{"formula": "ordered SrRh2Sn0.5Ge1.5", "sg": "P-4m2", "xc": "r2SCAN", "C11 [GPa]": 155, "C12 [GPa]": 92.1, "C13 [GPa]": 94.4, "C33 [GPa]": 147, "C44 [GPa]": 46.3, "C66 [GPa]": 50.4}
{"formula": "CsSbO2", "sg": "C2/c", "xc": "r2SCAN", "C46 [GPa]": -4.9}
{"formula": "BO3S3Sm3", "sg": "P-1", "xc": "r2SCAN", "C11 [GPa]": 161, "C12 [GPa]": 62.0, "C13 [GPa]": 73.0, "C22 [GPa]": 168, "C23 [GPa]": 70.2, "C33 [GPa]": 161}
{"formula": "Ga3La3Mn", "sg": "C2/m", "xc": "r2SCAN", "C44 [GPa]": 42.9, "C55 [GPa]": 18.7, "C66 [GPa]": 31.9, "C15 [GPa]": -2.0, "C25 [GPa]": 1.1, "C35 [GPa]": -1.9}